Computed values

| crystal | space group | case | method | remark | result |
|---|---|---|---|---|---|
| Ag5 Mg4 Zr1 | P4/mmm | (110) face, film thickness 4.5 Å | mBEEF | - | density of states within about 0.2 eV of the Fermi level 0.676 states/eV per atom |
| In2 Ir1 Mg4 Ni1 | P-6m2 | Al-on-Mg substitution (Al(Mg)) (next to 3 In, 3 Ir, 4 Mg and 1 Ni), 25% Al-doped | WC | - | density of states within about 0.4 eV of the Fermi level 0.391 states/eV per atom |
| Ag1 Pd1 Y2 | P4/mmm | neutral vacant Y site (Va(Y)), supercell size: 32 atoms | r²SCAN | - | density of states within about 0.4 eV of the Fermi level 0.677 states/eV per atom |
| RuIr4 | I4/m | (110) surface, 12.8 Å film | r²SCAN | - | work function 5.00 eV |
| PbCdOCl2 | P21/c | - | HSEsol | - | theoretical smallest direct gap 4.354 eV |
| Pt4 Se10 Sn1 | P-3m1 | Pb-on-Sn substitution (Pb(Sn)), substitution level 1/4 | rev-vdW-DF2 | doubtful: the average over energy may be far from the value at the Fermi level itself, and can even change the other way | density of states within about 0.4 eV of the Fermi level 0.199 states/eV per atom |
| Sc3 Si3 Sn2 | P-62m | - | PET-OMAD-S (machine-learned potential) | - | volume 19.5 Å³ per atom |
| Co1 H6 La1 Sr1 | F-43m | Pd-on-Co substitution (Pd(Co)), substitution level 1/8 | PBEsol+DMFT | - | largest lasting moment of a d shell in the paramagnet 0.771 μB; largest instantaneous moment of a d shell 1.428 μB |
| I2 Pd1 Se1 | P-1 | (010) face, film thickness 12.8 Å | LDA | doubtful: it includes the strain energy of another functional's geometry | surface energy 0.58 J/m² |
| La2AgGa10 | C2/m | In substituting for Ga (site 1 of 4), 1 in 40 | WC | doubtful: it includes the strain energy of another functional's geometry | substitution energy 0.38 eV |
| Ge1 Hg1 I6 K2 | R3 | - | HSE | - | theoretical widest gap near the Fermi level 2.863 eV; theoretical gap between filled and empty levels 2.863 eV |
| Hf1 N4 Zr4 | I4/m | Bi-on-Hf substitution (Bi(Hf)), substitution level 1/4 | r²SCAN | - | lattice constant a 7.276 Å; lattice constant c 4.606 Å; mean distance from the doped site to its 4 nearest neighbours 2.484 Å; change in volume per atom 1.594 % |
| ZrSnPtS6 | Cm | sheet, 1 layer | optB88-vdW | - | electron affinity 5.42 eV |
| Na1 Rh1 S2 | P-3m1 | - | AM05 | - | bulk modulus 73 GPa |
| Pt3Au | C2/m | Cd substituting for Au, 1 in 9 | PET-OMat-S (machine-learned potential) | - | substitution energy -0.79 eV |
| Mg1 Mn2 Rh3 | P4/mmm | (101) face, film thickness 11.4 Å | BEEF-vdW | - | density of states within about 0.2 eV of the Fermi level 0.925 states/eV per atom; spin polarisation near the Fermi level 47.79 %; largest spin moment on one atom 3.978 μB |
| Al3 Ca2 Pd1 | R-3m | In-on-Al substitution (In(Al)), substitution level 1/12 | BEEF-vdW | doubtful: it includes the strain energy of another functional's geometry | substitution energy 0.24 eV |
| As1 Sc5 Se5 | C2/m | (100) face, film thickness 11.4 Å | N12 | - | density of states within about 0.2 eV of the Fermi level 0.556 states/eV per atom |
| Cd2 Pb4 Se5 Te1 | P-3m1 | - | HSE | - | theoretical band gap 0.76 eV |
| As1 C2 P1 Ti4 | P-6m2 | (11-20) face, film thickness 4.7 Å | GGA-PBEsol | doubtful | density of states within about 0.2 eV of the Fermi level 0.511 states/eV per atom |
| Cd3 Hg2 Te6 Zn1 | P1 | neutral vacant Te site (Va(Te)) (site 1 of 6), supercell size: 36 atoms | HSE | - | theoretical widest gap near the Fermi level 1.460 eV; theoretical gap between filled and empty levels 1.460 eV |
| Mo2 V1 | I4/mmm | (001) face, film thickness 4.6 Å | LDA | doubtful: it includes the strain energy of another functional's geometry | surface energy 4.01 J/m² |
| As5 B1 Ga2 In2 | Cm | N-on-As substitution (N(As)) (site 2 of 5), substitution level 1/15 | HSE | - | substitution energy 1.16 eV |
| Ga3B3NAs5 | P2 | neutral N interstitial, 24-atom cell, from the pure elements | r²SCAN | doubtful | defect formation energy 0.45 eV |